| Crystal | Space group | System | Functional | Remark | Result | expt. |
|---|---|---|---|---|---|---|
| Pb2S3Se3Sn2 | C2/m, no. 12 | 2D sheet, 1-layer-thick film | PBE+D3(BJ) | - | density of states within about 0.2 eV of the Fermi energy 0.570 states/eV per atom | - |
| (100)-oriented S2Sc2Se surface | I-4m2, no. 119 | film 5.7 angstroms in thickness | LDA | - | EA 5.54 eV | - |
| (10-10)-oriented InS3Sc surface | P63/mmc, no. 194 | film 14.4 angstroms in thickness | rev-vdW-DF2 | - | calculated E_gap 0.82 eV | - |
| (010)-oriented Ge4MoV surface | P21/m, no. 11 | film 3.4 angstroms in thickness | r2SCAN | - | WF 4.56 eV | - |
| Hg2SSe | P63mc | (10-10) surface, 3.8 Å film | PBE | - | avg. NN distance rNN 2.537 angstrom; film thickness (nucleus to nucleus) 2.830 angstrom; minimum atomic pair distance r_min 2.494 angstrom | - |
| Ga2STe | Pmn21, no. 31 | - | PBEsol | - | average volume per atom 27.4 Å³ per atom | - |
| AlSb | - | P substitutional on Sb (PSb), on 1 of 16 sublattice sites | PET-OMAD-S (machine-learned potential) | - | energy of substitution -0.61 eV | - |
| AsGa2InP2 | Cm, no. 8 | - | vdW-DF | - | directionally averaged hole effective mass (harmonic mean) 0.154 m₀ | - |
| InBiF4 | P21 | - | SevenNet-0 (machine-learned potential) | doubtful: it relaxed to a cell whose proportions differ from the given one's by over 8% | ΔHf -2.14 eV atom⁻¹ | - |
| (11-20)-oriented AgCo surface | P-6m2, no. 187 | film 4.1 angstroms in thickness | PBE | - | surface energy σ 1.16 J/m2 | - |
| MgSc2Ga2 | P4/mbm | Pb substituting for Mg, 1 in 6 | r2SCAN | - | density of states within about 0.4 eV of the Fermi energy 0.579 states/eV per atom | - |
| (010)-oriented As3Ga2In surface | Imm2, no. 44 | film 6.2 angstroms in thickness | r2SCAN | - | calculated direct gap Eg,dir 1.154 eV | - |
| O3Sc2 | R-3c, no. 167 | neutral missing O atom (VO), 40-atom simulation cell | PBEsol | - | calculated width of the largest electronic gap close to EF 3.158 eV; calculated energy of the lowest unoccupied state relative to the highest occupied state 1.007 eV | undoped O3Sc2 (cubic, Ia-3): band gap = 6.0 eV |
| (001)-oriented FRb surface | Fm-3m, no. 225 | film 5.5 angstroms in thickness | HSE06@PBE | - | calculated direct gap Eg,dir 6.769 eV | bulk FRb (Fm-3m): band gap = 10.4 eV |
| InCu3O2 | R-3m | (0001) surface, 9.7 Å film | PBEsol | - | avg. NN distance rNN 1.916 angstrom; film thickness (nucleus to nucleus) 7.917 angstrom; minimum atomic pair distance r_min 1.815 angstrom | - |
| wurtzite AlAs | P63mc, no. 186 | Zn substitutional on Al (ZnAl), 25% Zn doping | PW91 | - | calculated width of the largest electronic gap close to EF 1.016 eV; calculated energy of the lowest unoccupied state relative to the highest occupied state 0.000 eV | undoped AlAs (zinc blende, F-43m): band gap = 2.2 eV (300 K) |
| MoS6TaW | Cm, no. 8 | 2D sheet, 2 monolayers | rVV10 | - | WF 5.90 eV | - |
| MoSe2Te2W | Pmn21, no. 31 | 2D sheet, 2 monolayers | LDA | doubtful | WF 4.73 eV | - |
| GeS8Sn3 | P2/m, no. 10 | 2D sheet, 1-layer-thick film | r²SCAN+D3(BJ) | - | directionally averaged hole effective mass (harmonic mean) 0.432 m₀ | - |
| Al2Li3 | R-3m, no. 166 | Si substitutional on Al (SiAl), on 1 of 14 sublattice sites | PBE | - | lattice parameter a 4.425 angstrom; c-axis length 14.08 angstrom; ⟨d⟩ from the doped site to its 14 NNs 2.901 angstrom; volume change per atom -1.185 % | - |
| MoS2Te2W | Pm, no. 6 | 2D sheet, 1-layer-thick film | optB88-vdW | doubtful | EA 4.98 eV | - |
| (110)-oriented zinc-blende AlN surface | - | film 4.6 angstroms in thickness | r2SCAN | - | ionization potential 5.38 eV | AlN (P63mc): ionisation energy = 9.5 eV (air-exposed epitaxial film, unchanged after sputter and anneal, synchrotron ARUPS) |
| MnS2 | P-1, no. 2 | 2D sheet, 1-layer-thick film | PBE | - | ionization potential 5.74 eV | - |
| (100)-oriented P2Pd2Sr surface | I4/mmm, no. 139 | film 8.4 angstroms in thickness | PBEsol | doubtful | density of states within about 0.2 eV of the Fermi energy 0.410 states/eV per atom | - |